r²SCAN+rVV10 predicts that MgRbBr3 in P63/mmc has a static relative permittivity of 9.3.